r2SCAN0 gives Li₂BeCl₄ (space group Pnma) a magnetic moment per atom of 0.00 Bohr magnetons per atom. r2SCAN meta-GGA gives Ce₂O₂(CN₂) (space group P-3m1) a magnetic moment per atom of 0.00 Bohr magnetons per atom. r2SCAN meta-GGA predicts that Mg₃TaO₃F₅ (space group Pmm2) has a magnetic moment per atom of 0.00 Bohr magnetons per atom. HSEsol predicts that CaMg₇Te₁₆O₄₀ (space group P222) has a magnetic moment per atom of 0.00 Bohr magnetons per atom. r2SCAN+rVV10 predicts that K₄SrU₃O₁₂ (space group Im-3m) has a magnetic moment per atom of 0.00 Bohr magnetons per atom. r2SCAN meta-GGA gives SrEuSiO₄ (space group Cmcm) (remark: the magnetic order is undecided) a magnetic moment per atom of 1.00 Bohr magnetons per atom. r2SCAN meta-GGA gives Li₂YScO₄ (space group Pmc2₁) a magnetic moment per atom of 0.00 Bohr magnetons per atom. r2SCAN meta-GGA predicts that ZrH (space group P4₂/m) has a magnetic moment per atom of 0.00 Bohr magnetons per atom. r2SCAN+rVV10 gives CsMnWCl₇ (space group P4₂/mmc) a magnetic moment per atom of 0.00 Bohr magnetons per atom. DFT (PBE) gives Hf5C4S (space group P63/mmc) a magnetic moment per atom of 0.00 Bohr magnetons per atom. DFT (PBE) predicts that CuAu-type NbIr has a magnetic moment per atom of 0.00 Bohr magnetons per atom. r2SCAN+rVV10 predicts that CdTl₂SnPo₄ (space group I-42m) has a magnetic moment per atom of 0.00 Bohr magnetons per atom. r2SCAN meta-GGA gives MgIO₄(IO₃) (space group P1) a magnetic moment per atom of 0.00 Bohr magnetons per atom. r2SCAN meta-GGA predicts that Ce₂NTe (space group R-3m) has a magnetic moment per atom of 0.00 Bohr magnetons per atom. r2SCAN meta-GGA predicts that Sc₆OsSi (space group Pm-3) has a magnetic moment per atom of 0.50 Bohr magnetons per atom. HSEsol gives Rb₂PtBr₅ (space group I4/mmm) a magnetic moment per atom of 0.00 Bohr magnetons per atom. r2SCAN+rVV10 predicts that Cs₂HgSnS₄ (space group I-42m) has a magnetic moment per atom of 0.00 Bohr magnetons per atom. r2SCAN meta-GGA predicts that NaZn₂InSe₄ (space group R-3m) has a magnetic moment per atom of 0.00 Bohr magnetons per atom. DFT (PBE) predicts that LiCrTeS (space group I41md) has a magnetic moment per atom of 0.00 Bohr magnetons per atom. rev-vdW-DF2 predicts that PtGeBr₆ (space group R-3) has a magnetic moment per atom of 0.00 Bohr magnetons per atom. PBE0 predicts that BaPb₂F₆ (space group P-62m) has a magnetic moment per atom of 0.00 Bohr magnetons per atom. r2SCAN meta-GGA gives GdSc₂Ge₂ (space group I4/mmm) a magnetic moment per atom of 1.56 Bohr magnetons per atom. r2SCAN meta-GGA predicts that Sc₂Au₂In (space group P4/mbm) has a magnetic moment per atom of 0.00 Bohr magnetons per atom. r2SCAN+U predicts that LaCeFe2O6 (space group Pmc21) has a magnetic moment per atom of 0.10 Bohr magnetons per atom.